When amorphous Si68Mg22B10 oxynitride with 25% N is calculated with r2SCAN+rVV10 (remark: a learned potential made the glass), the longitudinal sound speed c_L is 6.95 km s⁻¹ and the transverse sound velocity is 3.98 km s⁻¹.
We ran r2SCAN+rVV10 on amorphous Si₁₉.₁Na₁₁.₄B₁₀.₂O₅₉.₃ (remark: a learned potential made the glass) and found that its longitudinal sound speed c_L is 5.15 km s⁻¹ and its transverse sound velocity is 2.99 km s⁻¹.
We ran r2SCAN+rVV10 on amorphous Si50K30B13Na7 oxide (remark: a learned potential made the glass; the cells have voids) and found that its longitudinal sound speed c_L is 4.59 km s⁻¹ and its transverse sound velocity is 2.58 km s⁻¹.
When amorphous Si76Sr14Al5B5 oxide is calculated with r2SCAN+rVV10 (remark: a learned potential made the glass), the longitudinal sound speed c_L is 5.15 km s⁻¹ and the transverse sound velocity is 3.01 km s⁻¹.
When amorphous B–Al–Si–O–N (20.4 at.% B, 14.3 at.% Al, 8.7 at.% Si, 31.2 at.% O and 25.5 at.% N) is calculated with r2SCAN+rVV10 (remark: a learned potential made the glass), the longitudinal sound speed c_L is 7.67 km s⁻¹ and the transverse sound velocity is 4.35 km s⁻¹.
We ran r2SCAN+rVV10 on amorphous Al–La–B–Si–O–N (20.4 at.% Al, 9.8 at.% La, 6.8 at.% B, 5.5 at.% Si, 39.7 at.% O and 17.8 at.% N) (remark: a learned potential made the glass) and found that its longitudinal sound speed c_L is 6.17 km s⁻¹ and its transverse sound velocity is 3.36 km s⁻¹.
When amorphous Si–Ca–B–O–N (30.6 at.% Si, 10.5 at.% Ca, 2.6 at.% B, 18 at.% O and 38.3 at.% N) is calculated with r2SCAN+rVV10 (remark: a learned potential made the glass), the longitudinal sound speed c_L is 7.76 km s⁻¹ and the transverse sound velocity is 4.46 km s⁻¹.
When amorphous Si53B47 oxynitride with 25% N is calculated with r2SCAN+rVV10 (remark: a learned potential made the glass; the cells have voids), the longitudinal sound speed c_L is 6.43 km s⁻¹ and the transverse sound velocity is 3.70 km s⁻¹.
When amorphous Na–O–La–B (24.38 at.% Na, 50.25 at.% O, 0.5 at.% La and 24.88 at.% B) is calculated with r2SCAN+rVV10 (remark: a learned potential made the glass), the longitudinal sound speed c_L is 4.73 km s⁻¹ and the transverse sound velocity is 2.38 km s⁻¹.
We ran r2SCAN+rVV10 on amorphous Si–Sr–B–O–N (27.1 at.% Si, 8.3 at.% Sr, 6.3 at.% B, 30.9 at.% O and 27.4 at.% N) (remark: a learned potential made the glass) and found that its longitudinal sound speed c_L is 6.31 km s⁻¹ and its transverse sound velocity is 3.52 km s⁻¹.
We ran r2SCAN+rVV10 on amorphous B₁₈.₉Si₁₁Zn₅.₃P₂.₆O₆₂.₂ (remark: a learned potential made the glass) and found that its longitudinal sound speed c_L is 4.57 km s⁻¹ and its transverse sound velocity is 2.74 km s⁻¹.
We ran r2SCAN+rVV10 on amorphous Nb83Ta17 oxide (remark: a learned potential made the glass) and found that its longitudinal sound speed c_L is 4.34 km s⁻¹ and its transverse sound velocity is 2.45 km s⁻¹.
When amorphous Si–B–O–N (26.7 at.% Si, 14.4 at.% B, 26.5 at.% O and 32.4 at.% N) is calculated with r2SCAN+rVV10 (remark: a learned potential made the glass), the longitudinal sound speed c_L is 8.18 km s⁻¹ and the transverse sound velocity is 4.69 km s⁻¹.
We ran r2SCAN+rVV10 on amorphous Si–B–Ca–O–N (33 at.% Si, 5.5 at.% B, 3.8 at.% Ca, 16.7 at.% O and 40.9 at.% N) (remark: a learned potential made the glass) and found that its longitudinal sound speed c_L is 8.55 km s⁻¹ and its transverse sound velocity is 4.90 km s⁻¹.
When amorphous Si–B–O–N (27.4 at.% Si, 8.7 at.% B, 56.3 at.% O and 7.7 at.% N) is calculated with r2SCAN+rVV10 (remark: a learned potential made the glass; the cells have voids), the longitudinal sound speed c_L is 6.06 km s⁻¹ and the transverse sound velocity is 3.57 km s⁻¹.
We ran r2SCAN+rVV10 on amorphous Si₂₄.₉B₁₀.₂O₆₅ (remark: a learned potential made the glass; the cells have voids) and found that its longitudinal sound speed c_L is 5.40 km s⁻¹ and its transverse sound velocity is 3.23 km s⁻¹.